1. Zr–O bond-breaking step in the wet etching of ZrO2 (modeled by the Zr(OH)3-OZr(OH)3 cluster) by aqueous HO2⁻ with retention of the etchant's O–O bond, 3 further explicit waters, etchant at 1 mol/L, a path on which the metal first binds the new group: LC-ωPBE-D3(BJ)/SMD//B3LYP-D4 (remark: this method missed its lab check; includes the metal's uptake of water; the metal may hold too few waters; forms with a further bridge, which can be much lower, were left out) ΔG of the reactant complex vs. separated reactants (25 °C) -85.7 kJ/mol, free energy of the Zr–O bond-forming transition state TS1 relative to the isolated reactants at 25 °C -73.5 kJ/mol, free energy of intermediate 1 (bond not yet cleaved, new ligand other than water bound to the metal) at 25 °C with respect to the separated reactants -114.6 kJ/mol, ΔG(IM2) relative to isolated reactants (bond unbroken, new metal-bound group other than H₂O, T = 25 °C) -118.7 kJ/mol, G(TS3, H transfer) − G(isolated reactants) at 25 °C -84.1 kJ/mol, IM3 free energy (ΔG) measured from the separate reactants at 25 °C with a new group other than water attached to the metal before bond cleavage -132.4 kJ/mol